Computed values

[r2SCAN meta-GGA] ZrFe4Ir (space group F-43m): site moments (Zr) = -0.41 μB, site moments (Fe) = 2.73 μB, site moments (Ir) = 0.85 μB
[r2SCAN meta-GGA] Hf5FeSn3 (space group P6_3/mcm): site moments (Fe) = 2.19 μB, site moments (Sn) = 0.04 μB
[r2SCAN meta-GGA] NbCr2Ni9 (space group P4/mmm): site moments (Cr) = 2.75 μB
[r2SCAN+U+rVV10] Rb2VBr2Cl4 (space group I4/mmm): site moments (V) = 0.98 μB
[r2SCAN+U] PaPu4O10 (space group I4/m): site moments (Pa) = 0.06 μB
[r2SCAN meta-GGA] V5Mo4Ni (space group P4/mmm): site moments (Ni) = 0.39 μB
[r2SCAN meta-GGA] CeAuSi (space group P-6m2): site moments (Ce) = 1.01 μB
[r2SCAN meta-GGA] brannerite-type PuTi2O6: site moments (Pu) = 3.58 μB
[r2SCAN meta-GGA] Fe2Rh (space group P-3m1): site moments (Rh) = 1.01 μB
[r2SCAN+U] CrV2O4 (space group I4_1/a): site moments (Cr) = 3.08 μB, site moments (V) = 1.60 μB
[r2SCAN+U] Sr4FeSnO8 (space group P4/mmm): site moments (Fe) = 3.49 μB
[r2SCAN meta-GGA] V6FeGa (space group Pm-3): site moments (V) = 0.29 μB, site moments (Fe) = -1.78 μB